Simulation summary

Q: What does r²SCAN, averaged at 300 K give for PbS [C2/m]?
A: The average hole effective mass is 0.32 m_0.
Experimentally, PbS (Fm-3m) has a hole mass of 0.1 m_e.

Q: What does r²SCAN+rVV10, averaged at 300 K give for scandium tin sulfide (Sc<sub>2</sub>Sn<sub>3</sub>S<sub>7</sub>) [C2/m]?
A: The average hole effective mass is 1.84 m_0.